{"formula": "CrHf2N", "sg": "P6_3/mmc, no. 194", "xc": "PET-OMat-S (machine-learned potential)", "remark": "not the ground state", "elastic stiffness coefficient c44 [GPa]": 60.07, "νH": 0.268, "polycrystalline longitudinal sound velocity [km/s]": 4.484, "transverse sound velocity vt of the polycrystalline aggregate [km/s]": 2.524, "θD from the mean sound velocity [K]": 335.7}
{"formula": "AlCu2Nb", "sg": "P4/mmm, no. 123", "xc": "PET-OMat-S (machine-learned potential)", "GH [GPa]": 64.26, "VRH Young's modulus [GPa]": 168.3, "elastic stiffness coefficient c11 [GPa]": 194.5, "elastic stiffness coefficient c12 [GPa]": 124.4, "elastic stiffness coefficient c13 [GPa]": 125.6, "elastic stiffness coefficient c33 [GPa]": 183.5}